r²SCAN run on TiCo₂Be [Fm3̄m], W substitutional on Ti (W_{Ti}), W doping level: 25% (remark: doubtful) finished: electronic DOS in a window of about ±0.4 eV centered on the Fermi energy = 0.492 states/eV per atom